Relaxed structures from a DFT study of F on N's site next to a vacancy of Ga in GaN (P63mc)

They can include metastable forms and reference structures, such as a clean host or a free molecule. Learned potentials proposed many of the starting structures, and made any amorphous part.

A periodic cell (FGa149N149, charge +1, net moment 2 μB), relaxed in HSE06:
299
Lattice="15.9242 0 0 -7.9621 13.7908 0 0 0 15.534" pbc="T T T"
Ga 0.001 1.836 0
Ga 3.183 1.838 0
Ga 6.367 1.847 0.004
Ga 9.555 1.837 0.001
Ga 12.742 1.84 0.003
Ga -1.608 4.569 0.004
Ga 1.6 4.571 0.003
Ga 4.783 4.591 0.004
Ga 7.961 4.597 0
Ga 11.139 4.593 0.001
Ga -3.201 7.346 0.012
Ga 3.184 7.323 0.039
Ga 6.368 7.357 0.001
Ga 9.547 7.351 0.001
Ga -4.81 10.115 0.004
Ga 4.812 10.147 0.034
Ga 7.964 10.116 0.003
Ga -6.372 12.875 0
Ga -3.204 12.892 0.003
Ga -0.028 12.887 0.039
Ga 3.231 12.885 0.034
Ga 6.382 12.879 0.002
Ga -0.006 7.162 0.069
Ga -1.763 10.205 0.069
N -0.005 7.357 1.95
N -1.594 10.108 1.95
N 0.002 1.842 1.951
N 3.186 1.84 1.95
N 6.37 1.84 1.953
N 9.555 1.839 1.952
N 12.742 1.842 1.953
N -1.593 4.601 1.952
N 1.591 4.602 1.95
N 4.778 4.597 1.953
N 7.961 4.597 1.951
N 11.146 4.597 1.952
N -3.187 7.354 1.956
N 3.185 7.351 1.965
N 6.369 7.356 1.952
N 9.554 7.355 1.952
N -4.774 10.111 1.952
N 1.602 10.119 2.005
N 4.789 10.119 1.963
N 7.966 10.114 1.953
N -6.366 12.872 1.951
N -3.181 12.868 1.95
N -0.004 12.875 1.965
N 3.195 12.879 1.963
N 6.374 12.874 1.953
Ga 1.593 0.92 2.59
Ga 4.779 0.922 2.591
Ga 7.965 0.923 2.596
Ga 11.147 0.922 2.595
Ga 14.333 0.921 2.591
Ga 0 3.677 2.592
Ga 3.188 3.678 2.591
Ga 6.37 3.678 2.591
Ga 9.552 3.677 2.589
Ga 12.736 3.677 2.593
Ga -1.605 6.434 2.608
Ga 1.604 6.437 2.609
Ga 4.782 6.437 2.596
Ga 7.96 6.435 2.589
Ga 11.139 6.431 2.593
Ga -3.193 9.185 2.608
Ga 0.052 9.224 2.562
Ga 3.157 9.221 2.565
Ga 6.372 9.193 2.595
Ga 9.552 9.192 2.593
Ga 1.602 11.915 2.565
Ga -4.778 11.953 2.592
Ga -1.586 11.962 2.609
Ga 4.782 11.955 2.602
Ga 7.964 11.953 2.591
N 1.593 0.92 4.541
N 4.777 0.919 4.541
N 7.961 0.923 4.545
N 11.149 0.925 4.545
N 14.333 0.922 4.541
N 0 3.679 4.541
N 3.184 3.678 4.541
N 6.369 3.678 4.542
N 9.554 3.679 4.541
N 12.74 3.68 4.543
N -1.594 6.435 4.548
N 1.589 6.437 4.549
N 4.779 6.433 4.545
N 7.963 6.435 4.541
N 11.146 6.436 4.543
N -3.186 9.194 4.548
N -0.011 9.188 4.537
N 3.196 9.189 4.546
N 6.375 9.193 4.545
N 9.556 9.194 4.543
N -1.593 11.95 4.549
N -4.777 11.952 4.541
N 1.594 11.965 4.546
N 4.781 11.955 4.549
N 7.964 11.953 4.541
Ga 1.596 10.116 5.148
Ga 0.001 1.838 5.177
Ga 3.184 1.839 5.177
Ga 6.369 1.84 5.178
Ga 9.555 1.841 5.178
Ga 12.741 1.839 5.178
Ga -1.593 4.594 5.18
Ga 1.592 4.595 5.179
Ga 4.778 4.597 5.178
Ga 7.962 4.597 5.177
Ga 11.145 4.596 5.179
Ga -3.189 7.353 5.183
Ga -0.002 7.362 5.181
Ga 3.19 7.361 5.176
Ga 6.371 7.355 5.178
Ga 9.552 7.355 5.179
Ga -4.781 10.115 5.18
Ga -1.588 10.109 5.181
Ga 4.778 10.111 5.175
Ga 7.963 10.115 5.178
Ga -6.37 12.873 5.177
Ga -3.187 12.873 5.179
Ga 0.008 12.873 5.176
Ga 3.183 12.874 5.175
Ga 6.372 12.873 5.178
N 0 1.839 7.13
N 3.184 1.839 7.13
N 6.368 1.84 7.13
N 9.554 1.841 7.13
N 12.741 1.84 7.131
N -1.593 4.596 7.132
N 1.592 4.594 7.131
N 4.777 4.596 7.13
N 7.962 4.597 7.13
N 11.146 4.597 7.131
N -3.188 7.354 7.133
N -0.002 7.355 7.138
N 3.186 7.352 7.132
N 6.371 7.355 7.13
N 9.554 7.355 7.131
N -4.779 10.114 7.132
N -1.594 10.112 7.138
N 1.59 10.113 7.124
N 4.781 10.114 7.131
N 7.963 10.114 7.131
N -6.369 12.872 7.13
N -3.188 12.873 7.131
N -0.002 12.874 7.132
N 3.187 12.874 7.131
N 6.373 12.874 7.13
Ga 3.187 9.195 7.75
Ga 1.594 11.954 7.75
Ga 1.592 0.92 7.764
Ga 4.776 0.922 7.764
Ga 7.962 0.923 7.761
Ga 11.147 0.922 7.761
Ga 14.332 0.92 7.764
Ga 0 3.675 7.765
Ga 3.186 3.676 7.764
Ga 6.37 3.678 7.764
Ga 9.553 3.678 7.765
Ga 12.737 3.676 7.765
Ga -1.597 6.432 7.761
Ga 1.595 6.432 7.757
Ga 4.78 6.434 7.761
Ga 7.961 6.435 7.765
Ga 11.142 6.434 7.766
Ga -3.19 9.193 7.761
Ga 0.003 9.196 7.758
Ga 6.372 9.193 7.761
Ga 9.552 9.193 7.765
Ga -4.78 11.953 7.765
Ga -1.595 11.957 7.757
Ga 4.78 11.954 7.758
Ga 7.962 11.953 7.764
N 1.592 0.92 9.718
N 4.776 0.921 9.719
N 7.961 0.923 9.716
N 11.146 0.923 9.716
N 14.332 0.92 9.719
N -0.001 3.677 9.72
N 3.185 3.677 9.719
N 6.369 3.678 9.718
N 9.553 3.677 9.72
N 12.737 3.677 9.719
N -1.599 6.431 9.719
N 1.593 6.43 9.715
N 4.779 6.434 9.716
N 7.961 6.435 9.72
N 11.144 6.434 9.72
N -3.193 9.191 9.719
N -0.002 9.193 9.738
N 3.188 9.193 9.715
N 6.372 9.192 9.716
N 9.552 9.193 9.719
N -4.779 11.952 9.72
N -1.598 11.957 9.715
N 1.593 11.956 9.715
N 4.78 11.954 9.712
N 7.962 11.952 9.719
Ga 1.593 4.589 10.349
Ga -0.002 7.332 10.321
Ga 3.189 7.349 10.337
Ga -3.192 7.351 10.35
Ga -1.613 10.124 10.321
Ga 1.608 10.122 10.316
Ga 4.786 10.118 10.339
Ga -3.192 12.877 10.349
Ga -0.003 12.879 10.337
Ga 3.193 12.878 10.339
Ga -0.001 1.836 10.352
Ga 3.183 1.838 10.351
Ga 6.369 1.841 10.351
Ga 9.554 1.84 10.353
Ga 12.739 1.838 10.351
Ga -1.596 4.589 10.35
Ga 4.778 4.596 10.351
Ga 7.961 4.597 10.353
Ga 11.143 4.595 10.353
Ga 6.37 7.355 10.353
Ga 9.55 7.354 10.353
Ga -4.787 10.115 10.35
Ga 7.96 10.114 10.351
Ga -6.372 12.873 10.352
Ga 6.371 12.873 10.351
N 0 1.839 12.307
N 3.183 1.838 12.306
N 6.369 1.838 12.306
N 9.554 1.835 12.308
N 12.739 1.837 12.306
N -1.594 4.595 12.307
N 1.59 4.596 12.307
N 4.776 4.597 12.306
N 7.961 4.597 12.307
N 11.145 4.595 12.308
N -0.003 7.342 12.307
N -3.187 7.354 12.31
N 3.181 7.351 12.293
N 6.365 7.357 12.308
N 9.552 7.354 12.308
N -4.781 10.114 12.307
N -1.606 10.118 12.307
N 1.592 10.113 12.319
N 4.778 10.119 12.293
N 7.959 10.115 12.306
N -6.37 12.872 12.307
N -3.187 12.871 12.307
N -0.006 12.871 12.293
N 3.19 12.87 12.293
N 6.371 12.872 12.306
Ga -0.01 9.188 12.71
Ga 1.591 0.919 12.941
Ga 4.776 0.924 12.938
Ga 7.961 0.922 12.942
Ga 11.148 0.918 12.942
Ga 14.332 0.919 12.942
Ga -0.002 3.673 12.94
Ga 3.188 3.675 12.938
Ga 6.369 3.678 12.941
Ga 9.551 3.675 12.943
Ga 12.733 3.672 12.939
Ga -1.608 6.423 12.934
Ga 1.604 6.427 12.928
Ga 4.778 6.434 12.942
Ga 7.958 6.435 12.943
Ga 11.137 6.431 12.942
Ga -3.204 9.187 12.934
Ga 3.194 9.191 12.902
Ga 6.368 9.196 12.942
Ga 9.546 9.192 12.939
Ga -4.782 11.954 12.94
Ga -1.594 11.967 12.928
Ga 1.594 11.962 12.902
Ga 4.78 11.954 12.939
Ga 7.961 11.953 12.942
F -0.209 9.074 14.801
N 3.392 9.079 14.821
N 1.596 12.189 14.821
N 1.594 0.921 14.895
N 4.778 0.922 14.893
N 7.954 0.923 14.897
N 11.152 0.926 14.896
N 14.334 0.924 14.896
N -0.002 3.681 14.896
N 3.187 3.677 14.893
N 6.369 3.678 14.894
N 9.551 3.675 14.896
N 12.732 3.676 14.893
N -1.605 6.429 14.893
N 1.589 6.442 14.887
N 4.775 6.428 14.897
N 7.958 6.435 14.896
N 11.144 6.435 14.896
N -3.197 9.187 14.893
N 6.378 9.196 14.896
N 9.549 9.189 14.893
N -4.775 11.949 14.896
N -1.589 11.947 14.887
N 4.788 11.959 14.894
N 7.967 11.953 14.896

A periodic cell (FGa149N149, net moment 1 μB), relaxed in HSE06:
299
Lattice="15.9242 0 0 -7.9621 13.7908 0 0 0 15.534" pbc="T T T"
Ga -0.001 1.836 0.001
Ga 3.188 1.836 0.001
Ga 9.549 1.842 0.002
Ga 12.738 1.838 0.001
Ga -1.601 4.574 0.005
Ga 1.607 4.571 0.005
Ga 4.784 4.591 0
Ga 7.962 4.595 -0.001
Ga 11.14 4.594 0.005
Ga -3.182 7.328 0.043
Ga 3.198 7.35 0.013
Ga 6.376 7.353 0.001
Ga 9.557 7.361 0.001
Ga 4.803 10.118 0.003
Ga 7.962 10.119 0.002
Ga -4.801 10.159 0.028
Ga -6.367 12.88 -0.001
Ga 3.186 12.893 0
Ga 6.37 12.875 0.001
Ga 0.006 7.169 0.072
Ga 1.746 10.215 0.065
N 6.368 1.839 1.947
N 1.593 10.104 1.95
N -0.003 1.841 1.953
N 3.181 1.842 1.954
N 9.555 1.84 1.954
N 12.738 1.839 1.952
N -1.592 4.601 1.953
N 1.593 4.599 1.955
N 4.777 4.597 1.952
N 7.962 4.597 1.952
N 11.145 4.595 1.955
N -3.188 7.343 1.968
N 0.008 7.349 1.955
N 3.187 7.353 1.958
N 6.37 7.355 1.953
N 9.554 7.355 1.954
N -4.787 10.116 1.961
N 4.774 10.111 1.953
N 7.957 10.114 1.953
N -6.375 12.874 1.952
N -3.192 12.875 1.95
N 0 12.871 1.951
N 3.18 12.868 1.95
N 6.366 12.872 1.952
N -1.6 10.09 2.065
Ga -1.601 11.898 2.538
Ga 1.593 0.919 2.588
Ga 4.779 0.908 2.579
Ga 7.956 0.909 2.58
Ga 11.142 0.92 2.589
Ga 14.33 0.919 2.589
Ga 0 3.676 2.593
Ga 3.189 3.672 2.592
Ga 6.371 3.67 2.585
Ga 9.551 3.674 2.59
Ga 12.735 3.677 2.592
Ga -1.604 6.437 2.612
Ga 1.605 6.431 2.61
Ga 4.785 6.43 2.593
Ga 7.964 6.434 2.589
Ga 11.141 6.435 2.597
Ga -3.156 9.216 2.577
Ga -0.051 9.218 2.578
Ga 3.189 9.187 2.606
Ga 6.372 9.193 2.592
Ga 9.556 9.196 2.592
Ga -4.769 11.957 2.588
Ga 1.573 11.965 2.596
Ga 4.774 11.954 2.59
Ga 7.963 11.954 2.588
N 1.589 0.921 4.541
N 4.774 0.924 4.537
N 7.963 0.922 4.537
N 11.147 0.918 4.541
N 14.33 0.92 4.542
N -0.001 3.677 4.543
N 3.185 3.678 4.543
N 6.369 3.678 4.539
N 9.553 3.677 4.543
N 12.739 3.677 4.543
N 4.778 6.435 4.544
N 7.96 6.435 4.542
N 11.142 6.43 4.547
N 3.188 9.192 4.549
N 6.367 9.193 4.543
N 9.546 9.192 4.544
N 1.593 11.948 4.544
N -4.782 11.953 4.543
N -1.594 11.965 4.543
N 4.776 11.951 4.541
N 7.959 11.952 4.541
N -1.59 6.435 4.554
N 1.595 6.431 4.552
N -3.207 9.18 4.562
N 0.021 9.179 4.555
Ga -1.596 10.114 5.13
Ga 0 1.837 5.177
Ga 3.186 1.836 5.173
Ga 6.368 1.836 5.169
Ga 9.551 1.837 5.174
Ga 12.738 1.837 5.177
Ga -1.593 4.594 5.181
Ga 1.594 4.591 5.182
Ga 4.779 4.594 5.178
Ga 7.961 4.595 5.176
Ga 11.144 4.594 5.179
Ga -3.193 7.358 5.182
Ga 0.004 7.358 5.188
Ga 3.188 7.353 5.183
Ga 6.371 7.354 5.179
Ga 9.552 7.355 5.178
Ga -4.78 10.112 5.176
Ga 1.59 10.11 5.183
Ga 4.78 10.115 5.18
Ga 7.961 10.114 5.177
Ga -6.369 12.871 5.174
Ga -3.18 12.87 5.165
Ga -0.012 12.87 5.167
Ga 3.182 12.871 5.175
Ga 6.369 12.872 5.176
N -0.002 1.839 7.131
N 3.183 1.84 7.128
N 6.369 1.84 7.124
N 9.555 1.839 7.128
N 12.739 1.838 7.131
N -1.593 4.593 7.133
N 1.593 4.595 7.134
N 4.777 4.596 7.131
N 7.961 4.597 7.13
N 11.146 4.595 7.132
N -3.187 7.349 7.138
N 0.001 7.351 7.144
N 3.187 7.354 7.135
N 6.37 7.355 7.133
N 9.552 7.354 7.131
N -4.784 10.115 7.132
N -1.592 10.111 7.116
N 1.596 10.113 7.14
N 4.778 10.114 7.133
N 7.959 10.114 7.13
N -6.375 12.874 7.127
N -3.19 12.875 7.124
N 0.003 12.874 7.126
N 3.187 12.873 7.128
N 6.368 12.872 7.13
Ga -3.186 9.197 7.746
Ga -1.595 11.952 7.742
Ga 1.593 0.919 7.764
Ga 4.777 0.919 7.759
Ga 7.96 0.92 7.759
Ga 11.145 0.921 7.763
Ga 14.331 0.919 7.765
Ga 0 3.675 7.767
Ga 3.187 3.674 7.766
Ga 6.37 3.674 7.765
Ga 9.552 3.676 7.765
Ga 12.737 3.676 7.766
Ga -1.596 6.431 7.762
Ga 1.596 6.432 7.765
Ga 4.781 6.433 7.767
Ga 7.962 6.434 7.767
Ga 11.143 6.434 7.764
Ga -0.006 9.198 7.756
Ga 3.188 9.193 7.764
Ga 6.371 9.194 7.767
Ga 9.552 9.194 7.763
Ga -4.78 11.956 7.756
Ga 1.592 11.958 7.757
Ga 4.777 11.954 7.765
Ga 7.962 11.953 7.764
N 1.591 0.921 9.717
N 4.777 0.924 9.71
N 7.961 0.923 9.711
N 11.146 0.921 9.718
N 14.331 0.92 9.719
N 0 3.677 9.722
N 3.186 3.677 9.72
N 6.37 3.677 9.719
N 9.554 3.678 9.719
N 12.738 3.677 9.72
N -1.594 6.43 9.718
N 1.598 6.432 9.723
N 4.779 6.435 9.722
N 7.962 6.435 9.721
N 11.143 6.434 9.718
N -3.19 9.195 9.709
N 0 9.195 9.732
N 3.192 9.191 9.721
N 6.37 9.193 9.721
N 9.549 9.192 9.716
N -4.782 11.956 9.707
N -1.595 11.958 9.7
N 1.596 11.957 9.712
N 4.778 11.953 9.72
N 7.96 11.953 9.718
Ga 0 7.339 10.324
Ga -3.19 7.355 10.339
Ga -4.786 10.121 10.338
Ga -1.61 10.131 10.322
Ga 1.608 10.125 10.323
Ga -3.189 12.876 10.346
Ga -0.004 12.876 10.345
Ga 0.001 1.836 10.354
Ga 3.188 1.835 10.354
Ga 6.369 1.836 10.356
Ga 9.55 1.838 10.354
Ga 12.738 1.838 10.353
Ga -1.594 4.591 10.353
Ga 1.596 4.589 10.354
Ga 4.78 4.593 10.355
Ga 7.961 4.595 10.355
Ga 11.144 4.596 10.354
Ga 3.191 7.353 10.354
Ga 6.372 7.354 10.355
Ga 9.553 7.356 10.356
Ga 4.784 10.116 10.354
Ga 7.963 10.115 10.354
Ga -6.369 12.873 10.353
Ga 3.187 12.876 10.352
Ga 6.371 12.872 10.354
N -0.002 1.841 12.308
N 3.184 1.839 12.305
N 6.369 1.835 12.307
N 9.554 1.84 12.305
N 12.74 1.84 12.307
N -1.592 4.599 12.31
N 1.593 4.597 12.31
N 4.778 4.597 12.309
N 7.962 4.598 12.308
N 11.147 4.6 12.308
N 0.002 7.349 12.309
N -3.183 7.354 12.292
N 3.186 7.356 12.312
N 6.371 7.356 12.309
N 9.557 7.359 12.31
N -4.782 10.121 12.288
N -1.597 10.123 12.3
N 1.602 10.118 12.306
N 4.778 10.114 12.31
N 7.963 10.116 12.308
N -6.374 12.874 12.305
N -3.196 12.872 12.282
N 0.008 12.872 12.283
N 3.187 12.872 12.307
N 6.368 12.873 12.308
Ga -0.006 9.203 12.713
Ga 1.594 0.92 12.943
Ga 11.143 0.924 12.94
Ga 14.331 0.92 12.943
Ga 0.001 3.675 12.943
Ga 3.19 3.67 12.942
Ga 6.372 3.67 12.945
Ga 9.553 3.676 12.944
Ga 12.735 3.677 12.94
Ga -1.605 6.434 12.929
Ga 1.604 6.428 12.938
Ga 4.785 6.431 12.945
Ga 7.966 6.435 12.945
Ga 11.148 6.438 12.944
Ga -3.186 9.206 12.899
Ga 3.196 9.191 12.939
Ga 6.376 9.194 12.941
Ga 9.559 9.2 12.945
Ga -4.773 11.96 12.941
Ga 1.583 11.972 12.932
Ga 4.778 11.956 12.944
Ga 7.964 11.955 12.945
Ga 4.777 0.908 12.953
Ga 7.96 0.912 12.953
Ga -1.597 11.981 12.993
N -3.401 9.072 14.811
F 0.217 9.055 14.802
N -1.599 12.063 14.845
N 1.586 0.928 14.896
N 4.759 0.938 14.898
N 7.98 0.933 14.899
N 11.148 0.926 14.893
N 14.329 0.923 14.897
N 0 3.683 14.899
N 3.187 3.682 14.895
N 6.372 3.679 14.897
N 9.558 3.683 14.896
N 12.737 3.68 14.895
N -1.589 6.443 14.89
N 1.603 6.43 14.896
N 4.778 6.437 14.899
N 7.966 6.437 14.898
N 11.15 6.43 14.899
N 3.191 9.19 14.896
N 6.372 9.191 14.895
N 9.547 9.199 14.898
N -4.787 11.965 14.891
N 1.588 11.954 14.885
N 4.773 11.953 14.899
N 7.958 11.956 14.898
Ga 6.368 1.824 15.523
Ga -3.146 12.844 15.522
Ga -0.061 12.846 15.529

A periodic cell (FGa149N149, charge -1), relaxed in HSE06:
299
Lattice="15.9242 0 0 -7.9621 13.7908 0 0 0 15.534" pbc="T T T"
Ga 0 1.834 0.001
Ga 3.185 1.835 0
Ga 9.552 1.847 0.004
Ga 12.74 1.839 0.001
Ga -1.609 4.584 0.001
Ga 1.6 4.575 0.004
Ga 4.781 4.592 0
Ga 11.138 4.595 0.004
Ga 3.192 7.351 0.013
Ga 6.376 7.354 0
Ga 4.801 10.117 0.004
Ga 7.966 10.115 0
Ga 3.188 12.893 0.001
Ga 6.374 12.874 0.001
Ga -0.015 7.177 0.065
Ga 1.74 10.216 0.066
N 6.369 1.841 1.949
N 9.552 7.355 1.949
N -0.003 1.841 1.954
N 3.179 1.844 1.955
N 9.558 1.843 1.958
N 12.74 1.839 1.954
N -1.592 4.6 1.953
N 1.592 4.6 1.955
N 4.776 4.598 1.954
N 7.961 4.597 1.953
N 11.145 4.592 1.958
N -3.19 7.344 1.956
N 0.008 7.352 1.953
N 3.186 7.354 1.96
N 6.368 7.356 1.954
N -4.785 10.115 1.95
N 1.599 10.108 1.953
N 4.775 10.112 1.955
N 7.955 10.115 1.955
N -6.374 12.874 1.952
N -3.19 12.877 1.95
N 0.007 12.881 1.956
N 3.183 12.87 1.954
N 6.366 12.872 1.954
N -1.581 10.107 2.123
Ga -3.151 9.218 2.545
Ga -1.596 11.911 2.545
Ga 1.594 0.916 2.586
Ga 4.778 0.907 2.577
Ga 7.958 0.915 2.583
Ga 11.144 0.922 2.59
Ga 14.331 0.92 2.59
Ga -0.003 3.677 2.59
Ga 3.187 3.673 2.591
Ga 6.371 3.672 2.584
Ga 9.553 3.678 2.59
Ga 12.735 3.679 2.59
Ga -1.614 6.444 2.598
Ga 1.6 6.433 2.606
Ga 4.784 6.432 2.593
Ga 7.968 6.437 2.584
Ga 11.149 6.441 2.583
Ga -0.043 9.219 2.585
Ga 3.191 9.188 2.607
Ga 6.374 9.194 2.591
Ga 9.566 9.199 2.577
Ga -4.766 11.946 2.574
Ga 1.574 11.967 2.598
Ga 4.776 11.954 2.59
Ga 7.966 11.952 2.586
N 1.59 0.922 4.541
N 4.774 0.927 4.537
N 7.965 0.927 4.541
N 11.148 0.919 4.543
N 14.331 0.92 4.543
N 0 3.677 4.543
N 3.184 3.68 4.544
N 6.369 3.68 4.54
N 9.553 3.678 4.545
N 12.74 3.677 4.543
N -1.589 6.435 4.548
N 4.777 6.436 4.545
N 7.96 6.435 4.54
N 11.142 6.43 4.541
N 6.367 9.193 4.544
N 9.546 9.193 4.537
N 1.595 11.949 4.548
N -4.781 11.954 4.538
N 4.777 11.952 4.543
N 7.959 11.953 4.541
N 1.596 6.431 4.551
N -3.208 9.18 4.553
N 0.032 9.176 4.564
N 3.191 9.193 4.551
N -1.592 11.979 4.553
Ga -1.596 10.116 5.108
Ga 0.001 1.837 5.177
Ga 3.186 1.837 5.173
Ga 6.368 1.837 5.17
Ga 9.552 1.84 5.176
Ga 12.739 1.839 5.178
Ga -1.593 4.598 5.178
Ga 1.593 4.592 5.181
Ga 4.779 4.595 5.178
Ga 7.961 4.598 5.176
Ga 11.145 4.599 5.176
Ga -3.192 7.362 5.172
Ga 0.002 7.357 5.188
Ga 3.187 7.354 5.184
Ga 6.372 7.355 5.178
Ga 9.555 7.358 5.17
Ga -4.777 10.111 5.165
Ga 1.592 10.11 5.188
Ga 4.782 10.115 5.181
Ga 7.965 10.113 5.173
Ga -6.366 12.869 5.17
Ga -3.182 12.872 5.165
Ga -0.01 12.874 5.172
Ga 3.183 12.872 5.178
Ga 6.371 12.872 5.177
N -0.001 1.839 7.131
N 3.182 1.841 7.128
N 6.369 1.841 7.126
N 9.556 1.841 7.13
N 12.739 1.839 7.132
N -1.593 4.593 7.131
N 1.593 4.595 7.135
N 4.777 4.597 7.133
N 7.961 4.598 7.131
N 11.146 4.595 7.13
N -3.186 7.348 7.13
N 0.002 7.35 7.144
N 3.186 7.354 7.137
N 6.369 7.355 7.133
N 9.552 7.355 7.126
N -4.785 10.116 7.124
N -1.591 10.112 7.105
N 1.598 10.114 7.144
N 4.779 10.114 7.135
N 7.959 10.114 7.128
N -6.375 12.874 7.125
N -3.191 12.877 7.124
N 0.005 12.876 7.13
N 3.188 12.873 7.131
N 6.368 12.872 7.131
Ga -3.184 9.198 7.74
Ga -1.596 11.949 7.74
Ga 1.593 0.918 7.764
Ga 4.777 0.918 7.761
Ga 7.96 0.921 7.762
Ga 11.145 0.922 7.766
Ga 14.332 0.919 7.767
Ga -0.001 3.676 7.768
Ga 3.186 3.674 7.768
Ga 6.371 3.675 7.767
Ga 9.554 3.678 7.766
Ga 12.737 3.678 7.766
Ga -1.598 6.433 7.761
Ga 1.594 6.433 7.768
Ga 4.78 6.434 7.769
Ga 7.965 6.436 7.767
Ga 11.144 6.437 7.762
Ga -0.01 9.2 7.754
Ga 3.188 9.194 7.768
Ga 6.373 9.194 7.768
Ga 9.555 9.195 7.761
Ga -4.779 11.953 7.756
Ga 1.592 11.958 7.761
Ga 4.778 11.954 7.768
Ga 7.964 11.952 7.764
N 1.591 0.921 9.717
N 4.777 0.925 9.711
N 7.961 0.924 9.713
N 11.146 0.921 9.719
N 14.331 0.92 9.72
N 0 3.677 9.721
N 3.185 3.678 9.721
N 6.37 3.678 9.72
N 9.554 3.678 9.719
N 12.738 3.677 9.719
N -1.594 6.43 9.714
N 1.597 6.432 9.724
N 4.778 6.435 9.723
N 7.962 6.436 9.72
N 11.143 6.435 9.713
N -3.191 9.194 9.696
N -0.003 9.195 9.727
N 3.19 9.192 9.724
N 6.37 9.194 9.721
N 9.55 9.192 9.711
N -4.782 11.955 9.703
N -1.595 11.957 9.696
N 1.597 11.956 9.714
N 4.777 11.953 9.721
N 7.961 11.952 9.717
Ga -0.004 7.342 10.327
Ga -3.191 7.36 10.347
Ga -4.78 10.117 10.348
Ga -1.619 10.129 10.333
Ga 1.601 10.123 10.327
Ga -3.19 12.872 10.348
Ga -0.007 12.874 10.347
Ga 0.002 1.836 10.357
Ga 3.187 1.834 10.358
Ga 6.368 1.835 10.36
Ga 9.549 1.839 10.357
Ga 12.738 1.84 10.355
Ga -1.596 4.594 10.355
Ga 1.594 4.59 10.357
Ga 4.779 4.594 10.358
Ga 7.962 4.597 10.358
Ga 11.144 4.601 10.357
Ga 3.189 7.353 10.357
Ga 6.374 7.355 10.358
Ga 9.557 7.358 10.36
Ga 4.783 10.115 10.357
Ga 7.967 10.113 10.358
Ga -6.367 12.87 10.356
Ga 3.185 12.876 10.355
Ga 6.373 12.871 10.357
N -0.001 1.84 12.309
N 3.183 1.839 12.307
N 6.368 1.835 12.309
N 9.553 1.84 12.306
N 12.739 1.839 12.308
N -1.591 4.596 12.309
N 1.591 4.599 12.312
N 4.777 4.597 12.31
N 7.961 4.598 12.309
N 11.146 4.598 12.306
N -3.182 7.347 12.282
N 0 7.351 12.309
N 3.184 7.355 12.315
N 6.37 7.355 12.31
N 9.557 7.358 12.309
N -4.784 10.122 12.28
N -1.608 10.123 12.292
N 1.596 10.115 12.309
N 4.775 10.114 12.312
N 7.961 10.114 12.307
N -6.375 12.874 12.305
N -3.196 12.873 12.28
N 0.008 12.873 12.282
N 3.187 12.871 12.309
N 6.368 12.872 12.309
Ga -0.026 9.209 12.719
Ga 1.595 0.916 12.947
Ga 11.142 0.924 12.942
Ga 14.332 0.92 12.945
Ga -0.003 3.675 12.946
Ga 3.188 3.67 12.945
Ga 6.372 3.67 12.948
Ga 9.555 3.678 12.947
Ga 12.733 3.679 12.942
Ga -1.615 6.438 12.933
Ga 1.597 6.432 12.941
Ga 4.784 6.432 12.948
Ga 7.97 6.438 12.948
Ga 3.191 9.192 12.941
Ga 6.377 9.195 12.945
Ga -4.771 11.948 12.945
Ga 1.58 11.97 12.933
Ga 4.778 11.955 12.946
Ga 7.966 11.952 12.947
Ga 4.777 0.901 12.958
Ga 7.958 0.908 12.957
Ga 11.155 6.445 12.957
Ga -3.201 9.194 12.999
Ga 9.57 9.203 12.958
Ga -1.6 11.966 12.998
N -3.313 9.108 14.84
F 0.233 9.06 14.805
N -1.583 12.106 14.84
N 1.585 0.923 14.898
N 4.756 0.941 14.901
N 7.987 0.946 14.901
N 11.149 0.926 14.896
N 14.329 0.921 14.898
N -0.003 3.68 14.901
N 3.183 3.684 14.897
N 6.369 3.68 14.899
N 9.554 3.678 14.898
N 12.735 3.672 14.896
N -1.597 6.434 14.887
N 1.595 6.434 14.899
N 4.773 6.438 14.901
N 7.96 6.435 14.899
N 11.136 6.401 14.901
N 3.188 9.192 14.899
N 6.363 9.192 14.897
N 9.525 9.202 14.901
N -4.785 11.956 14.89
N 1.592 11.957 14.887
N 4.773 11.954 14.901
N 7.955 11.957 14.898
Ga 6.367 1.822 15.522
Ga 7.963 4.596 15.532
Ga -3.203 7.406 15.531
Ga 9.568 7.366 15.522
Ga -4.723 10.101 15.518
Ga -3.147 12.831 15.518
Ga -6.357 12.864 15.53
Ga -0.054 12.861 15.531
